First-principles data

At the r²SCAN level, interstitial O in zinc-blende CdTe (space group F-43m) (in the lowest form on its migration path) (remark: a rival form or path lies close; not checked against measurements) shows a lowest principal value of the elastic dipole (positive if it expands the crystal) (charge 0) of 2.2 eV, a middle principal value of the elastic dipole (positive if it expands the crystal) (charge 0) of 2.4 eV and a highest principal value of the elastic dipole (positive if it expands the crystal) (charge 0) of 6.0 eV. According to DD-r2SCAN, Hf on the Al site adjacent to Ge on the Al site (Hf_Al–Ge_Al) in α-aluminium oxide (space group #167) (lowest-energy configuration for each charge state) (remark: the supercell may bias an open shell's anisotropy; not checked against measurements) has a lowest principal value of the elastic dipole (positive if it expands the crystal) (charge -1, Fermi level at the valence band top) of 20.0 eV, a middle principal value of the elastic dipole (positive if it expands the crystal) (charge -1, Fermi level at the valence band top) of 50.5 eV and a highest principal value of the elastic dipole (positive if it expands the crystal) (charge -1, Fermi level at the valence band top) of 50.5 eV. At the r²SCAN level, S on O's site next to interstitial Cu in alpha-quartz SiO2 (space group P3221) (in its lowest form at each charge) (remark: not checked against measurements) shows a lowest principal value of the elastic dipole (positive if it expands the crystal) (charge +1, Fermi level at the valence band top) of 3.3 eV, a middle principal value of the elastic dipole (positive if it expands the crystal) (charge +1, Fermi level at the valence band top) of 6.2 eV and a highest principal value of the elastic dipole (positive if it expands the crystal) (charge +1, Fermi level at the valence band top) of 11.8 eV. According to r²SCAN, Y on Ca's site next to interstitial H in CaF2 (space group Fm-3m) (in its lowest form at each charge) (remark: not checked against measurements) has a lowest principal value of the elastic dipole (positive if it expands the crystal) (charge 0) of 0.7 eV, a middle principal value of the elastic dipole (positive if it expands the crystal) (charge 0) of 2.2 eV and a highest principal value of the elastic dipole (positive if it expands the crystal) (charge 0) of 2.2 eV. At the r²SCAN level, N on O's site next to N on O's site in HfZrO4 (space group Pc) (an ordered alloy, in its lowest form at each charge) (remark: the supercell may bias an open shell's anisotropy; not checked against measurements) shows a lowest principal value of the elastic dipole (positive if it expands the crystal) (charge +1, Fermi level at the valence band top) of 1.9 eV, a middle principal value of the elastic dipole (positive if it expands the crystal) (charge +1, Fermi level at the valence band top) of 7.7 eV and a highest principal value of the elastic dipole (positive if it expands the crystal) (charge +1, Fermi level at the valence band top) of 14.3 eV. According to DD-r2SCAN, Sr on the Hf site adjacent to Sr on the Hf site (Sr_Hf–Sr_Hf) in orthorhombic hafnium dioxide (space group #29) (lowest-energy configuration for each charge state) (remark: the supercell may bias an open shell's anisotropy; not checked against measurements) has a lowest principal value of the elastic dipole (positive if it expands the crystal) (charge 0) of 30.2 eV, a middle principal value of the elastic dipole (positive if it expands the crystal) (charge 0) of 41.4 eV and a highest principal value of the elastic dipole (positive if it expands the crystal) (charge 0) of 46.8 eV. At the HSE level, Ti on the Ga site adjacent to Li on the Ga site (Ti_Ga–Li_Ga) in monoclinic gallia (lowest-energy configuration for each charge state) (remark: not checked against measurements) shows a lowest principal value of the elastic dipole (positive if it expands the crystal) (charge -1, Fermi level at the valence band top) of 3.9 eV, a middle principal value of the elastic dipole (positive if it expands the crystal) (charge -1, Fermi level at the valence band top) of 4.3 eV and a highest principal value of the elastic dipole (positive if it expands the crystal) (charge -1, Fermi level at the valence band top) of 4.6 eV. According to HSEsol, Zn on the Sn site adjacent to Sb on the Sn site (Zn_Sn–Sb_Sn) in rutile tin(IV) oxide (lowest-energy configuration for each charge state) (remark: the supercell may bias an open shell's anisotropy; not checked against measurements) has a lowest principal value of the elastic dipole (positive if it expands the crystal) (charge 0) of -6.0 eV, a middle principal value of the elastic dipole (positive if it expands the crystal) (charge 0) of -3.9 eV and a highest principal value of the elastic dipole (positive if it expands the crystal) (charge 0) of 3.3 eV. According to DD-r2SCAN, the F interstitial adjacent to vanadium on the Si site in 4H-carborundum (lowest-energy configuration for each charge state) (remark: not checked against measurements) has a lowest principal value of the elastic dipole (positive if it expands the crystal) (charge -1, Fermi level at the valence band top) of 15.3 eV, a middle principal value of the elastic dipole (positive if it expands the crystal) (charge -1, Fermi level at the valence band top) of 18.7 eV and a highest principal value of the elastic dipole (positive if it expands the crystal) (charge -1, Fermi level at the valence band top) of 20.6 eV. At the HSE level, Sc on the Mg site adjacent to Li on the Mg site (Sc_Mg–Li_Mg) in cubic magnesium monoxide (space group #225) (lowest-energy configuration for each charge state) (remark: the supercell may bias an open shell's anisotropy; not checked against measurements) shows a lowest principal value of the elastic dipole (positive if it expands the crystal) (charge +1, Fermi level at the valence band top) of 3.6 eV, a middle principal value of the elastic dipole (positive if it expands the crystal) (charge +1, Fermi level at the valence band top) of 4.7 eV and a highest principal value of the elastic dipole (positive if it expands the crystal) (charge +1, Fermi level at the valence band top) of 5.8 eV. At the r²SCAN level, Ge on the Zr site adjacent to Ca on the Zr site (Ge_Zr–Ca_Zr) in monoclinic zirconium oxide (lowest-energy configuration for each charge state) (remark: the pair may not be bound; not checked against measurements) shows a lowest principal value of the elastic dipole (positive if it expands the crystal) (charge -4, Fermi level at the valence band top) of 15.2 eV, a middle principal value of the elastic dipole (positive if it expands the crystal) (charge -4, Fermi level at the valence band top) of 19.3 eV and a highest principal value of the elastic dipole (positive if it expands the crystal) (charge -4, Fermi level at the valence band top) of 35.8 eV. At the HSE level, Y on the La site adjacent to Ge on the La site (Y_La–Ge_La) in hexagonal lanthanum(III) oxide (lowest-energy configuration for each charge state) (remark: not checked against measurements) shows a lowest principal value of the elastic dipole (positive if it expands the crystal) (charge +1, Fermi level at the valence band top) of -15.2 eV, a middle principal value of the elastic dipole (positive if it expands the crystal) (charge +1, Fermi level at the valence band top) of -12.7 eV and a highest principal value of the elastic dipole (positive if it expands the crystal) (charge +1, Fermi level at the valence band top) of 3.4 eV. According to HSE, N on the As site adjacent to Cu on the Ga site (N_As–Cu_Ga) in cubic gallium monoarsenide (lowest-energy configuration for each charge state) has a lowest principal value of the elastic dipole (positive if it expands the crystal) (charge -1, Fermi level at the valence band top) of -19.9 eV, a middle principal value of the elastic dipole (positive if it expands the crystal) (charge -1, Fermi level at the valence band top) of -14.4 eV and a highest principal value of the elastic dipole (positive if it expands the crystal) (charge -1, Fermi level at the valence band top) of -11.4 eV. At the DD-r2SCAN level, Ag on Zn's site next to a vacancy of Zn in wurtzite ZnO (space group P63mc) (in its lowest form at each charge) (remark: not checked against measurements) shows a lowest principal value of the elastic dipole (positive if it expands the crystal) (charge 0) of -3.5 eV, a middle principal value of the elastic dipole (positive if it expands the crystal) (charge 0) of 5.1 eV and a highest principal value of the elastic dipole (positive if it expands the crystal) (charge 0) of 6.9 eV. According to DD-r2SCAN, N on the O site adjacent to La on the Hf site (N_O–La_Hf) in zircon-type hafnium(IV) silicate (lowest-energy configuration for each charge state) (remark: the pair may not be bound; the supercell may bias an open shell's anisotropy; not checked against measurements) has a lowest principal value of the elastic dipole (positive if it expands the crystal) (charge -1, Fermi level at the valence band top) of 28.8 eV, a middle principal value of the elastic dipole (positive if it expands the crystal) (charge -1, Fermi level at the valence band top) of 31.1 eV and a highest principal value of the elastic dipole (positive if it expands the crystal) (charge -1, Fermi level at the valence band top) of 33.8 eV. According to DD-r2SCAN, N on the O site adjacent to Mg on the Al site (N_O–Mg_Al) in rhombohedral lanthanum aluminum oxide (space group #167) (lowest-energy configuration for each charge state) (remark: rough, as the host's stress is far from linear; not checked against measurements) has a lowest principal value of the elastic dipole (positive if it expands the crystal) (charge +2, Fermi level at the valence band top) of 13.0 eV, a middle principal value of the elastic dipole (positive if it expands the crystal) (charge +2, Fermi level at the valence band top) of 18.5 eV and a highest principal value of the elastic dipole (positive if it expands the crystal) (charge +2, Fermi level at the valence band top) of 37.4 eV. According to r²SCAN, a N substitutional adjacent to an Al substitutional (N_Ge–Al_Ge) in germanium-I (lowest-energy configuration for each charge state) has a lowest principal value of the elastic dipole (positive if it expands the crystal) (charge 0) of -12.3 eV, a middle principal value of the elastic dipole (positive if it expands the crystal) (charge 0) of -11.1 eV and a highest principal value of the elastic dipole (positive if it expands the crystal) (charge 0) of -11.1 eV. At the r²SCAN level, a vacancy on the Ta sublattice adjacent to Ni on the Ta site (V_Ta–Ni_Ta) in θ-tantalum(III) nitride (in the energetically most favorable arrangement on its migration route) (remark: a rival form or path lies close; not checked against measurements) shows a lowest principal value of the elastic dipole (positive if it expands the crystal) of -17.8 eV, a middle principal value of the elastic dipole (positive if it expands the crystal) of -5.6 eV and a highest principal value of the elastic dipole (positive if it expands the crystal) of -5.6 eV. According to HSE, Au on Si's site next to Sn on Si's site in diamond cubic Si (space group Fd-3m) (in its lowest form at each charge) (remark: the spin is unsure) has a lowest principal value of the elastic dipole (positive if it expands the crystal) (charge 0) of -0.4 eV, a middle principal value of the elastic dipole (positive if it expands the crystal) (charge 0) of 8.8 eV and a highest principal value of the elastic dipole (positive if it expands the crystal) (charge 0) of 16.9 eV. According to GGA-PBEsol, the Zn–vacancy pair (V_Ag–Zn_Ag) in cubic metallic silver (space group #225) (in the energetically most favorable arrangement on its migration route) (remark: a rival form or path lies close; this method missed its lab check) has a lowest principal value of the elastic dipole (positive if it expands the crystal) of -6.1 eV, a middle principal value of the elastic dipole (positive if it expands the crystal) of -6.0 eV and a highest principal value of the elastic dipole (positive if it expands the crystal) of -6.0 eV. At the r²SCAN level, Nb on the Ga site (Nb_Ga) in 3C-gallium monophosphide (lowest-energy configuration for each charge state) (remark: not checked against measurements) shows a lowest principal value of the elastic dipole (positive if it expands the crystal) (charge +1, Fermi level at the valence band top) of 4.3 eV, a middle principal value of the elastic dipole (positive if it expands the crystal) (charge +1, Fermi level at the valence band top) of 4.3 eV and a highest principal value of the elastic dipole (positive if it expands the crystal) (charge +1, Fermi level at the valence band top) of 6.1 eV. At the r²SCAN level, Fe on the Ga site adjacent to B on the Ga site (Fe_Ga–B_Ga) in wurtzite gallium mononitride (lowest-energy configuration for each charge state) (remark: not checked against measurements) shows a lowest principal value of the elastic dipole (positive if it expands the crystal) (charge +1, Fermi level at the valence band top) of -15.4 eV, a middle principal value of the elastic dipole (positive if it expands the crystal) (charge +1, Fermi level at the valence band top) of -11.6 eV and a highest principal value of the elastic dipole (positive if it expands the crystal) (charge +1, Fermi level at the valence band top) of -1.7 eV. At the DD-r2SCAN level, Mg on the Al site adjacent to Be on the Al site (Mg_Al–Be_Al) in w-aluminium nitride (lowest-energy configuration for each charge state) (remark: not checked against measurements) shows a lowest principal value of the elastic dipole (positive if it expands the crystal) (charge -1, Fermi level at the valence band top) of -7.1 eV, a middle principal value of the elastic dipole (positive if it expands the crystal) (charge -1, Fermi level at the valence band top) of 6.5 eV and a highest principal value of the elastic dipole (positive if it expands the crystal) (charge -1, Fermi level at the valence band top) of 7.3 eV. According to DD-r2SCAN, the Pd interstitial (Pd_i) in cuprite dicopper oxide (in the energetically most favorable arrangement on its migration route) (remark: a rival form or path lies close; not checked against measurements) has a lowest principal value of the elastic dipole (positive if it expands the crystal) (charge 0) of 5.1 eV, a middle principal value of the elastic dipole (positive if it expands the crystal) (charge 0) of 6.2 eV and a highest principal value of the elastic dipole (positive if it expands the crystal) (charge 0) of 10.8 eV. At the r²SCAN level, Si on Al's site next to Te on As's site in zinc-blende AlAs (space group F-43m) (in its lowest form at each charge) (remark: the pair may not be bound; not checked against measurements) shows a lowest principal value of the elastic dipole (positive if it expands the crystal) (charge +2, Fermi level at the valence band top) of 4.0 eV, a middle principal value of the elastic dipole (positive if it expands the crystal) (charge +2, Fermi level at the valence band top) of 4.0 eV and a highest principal value of the elastic dipole (positive if it expands the crystal) (charge +2, Fermi level at the valence band top) of 4.9 eV. At the DD-r2SCAN level, a P-on-In antisite defect adjacent to C on the P site (P_In–C_P) in ZB indium monophosphide (lowest-energy configuration for each charge state) shows a lowest principal value of the elastic dipole (positive if it expands the crystal) (charge -1, Fermi level at the valence band top) of -12.2 eV, a middle principal value of the elastic dipole (positive if it expands the crystal) (charge -1, Fermi level at the valence band top) of -11.6 eV and a highest principal value of the elastic dipole (positive if it expands the crystal) (charge -1, Fermi level at the valence band top) of -11.6 eV. According to DD-r2SCAN, a zinc–selenium divacancy (V_Zn–V_Se) in sphalerite zinc monoselenide (lowest-energy configuration for each charge state) (remark: not checked against measurements) has a lowest principal value of the elastic dipole (positive if it expands the crystal) (charge +1, Fermi level at the valence band top) of 0.8 eV, a middle principal value of the elastic dipole (positive if it expands the crystal) (charge +1, Fermi level at the valence band top) of 3.4 eV and a highest principal value of the elastic dipole (positive if it expands the crystal) (charge +1, Fermi level at the valence band top) of 4.8 eV. At the HSE level, interstitial Cu in cubic Sc2O3 (space group Ia-3) (in the lowest form on its migration path) (remark: a rival form or path lies close; the supercell may bias an open shell's anisotropy; not checked against measurements) shows a lowest principal value of the elastic dipole (positive if it expands the crystal) (charge +2, Fermi level at the valence band top) of 5.8 eV, a middle principal value of the elastic dipole (positive if it expands the crystal) (charge +2, Fermi level at the valence band top) of 10.6 eV and a highest principal value of the elastic dipole (positive if it expands the crystal) (charge +2, Fermi level at the valence band top) of 13.2 eV. At the HSE level, Si on the Y site adjacent to F on the O site (Si_Y–F_O) in cubic yttrium(III) oxide (lowest-energy configuration for each charge state) (remark: not checked against measurements) shows a lowest principal value of the elastic dipole (positive if it expands the crystal) (charge +2, Fermi level at the valence band top) of -12.4 eV, a middle principal value of the elastic dipole (positive if it expands the crystal) (charge +2, Fermi level at the valence band top) of -10.2 eV and a highest principal value of the elastic dipole (positive if it expands the crystal) (charge +2, Fermi level at the valence band top) of -7.5 eV. According to DD-r2SCAN, C on Si's site next to Ti on Si's site in beta-Si3N4 (space group P63/m) (in its lowest form at each charge) (remark: the supercell may bias an open shell's anisotropy; not checked against measurements) has a lowest principal value of the elastic dipole (positive if it expands the crystal) (charge -1, Fermi level at the valence band top) of -3.2 eV, a middle principal value of the elastic dipole (positive if it expands the crystal) (charge -1, Fermi level at the valence band top) of -1.7 eV and a highest principal value of the elastic dipole (positive if it expands the crystal) (charge -1, Fermi level at the valence band top) of 18.3 eV. According to GGA-PBEsol, a S substitutional (S_Au) in cubic gold (space group #225) (remark: this method missed its lab check) has a lowest principal value of the elastic dipole (positive if it expands the crystal) of 1.4 eV, a middle principal value of the elastic dipole (positive if it expands the crystal) of 1.4 eV and a highest principal value of the elastic dipole (positive if it expands the crystal) of 1.5 eV. At the HSE level, Re on Ga's site in CuAu-I ordered InGaAs2 (space group P-4m2) (an ordered alloy, in its lowest form at each charge) (remark: not checked against measurements) shows a lowest principal value of the elastic dipole (positive if it expands the crystal) (charge +1, Fermi level at the valence band top) of -1.5 eV, a middle principal value of the elastic dipole (positive if it expands the crystal) (charge +1, Fermi level at the valence band top) of 0.8 eV and a highest principal value of the elastic dipole (positive if it expands the crystal) (charge +1, Fermi level at the valence band top) of 0.8 eV.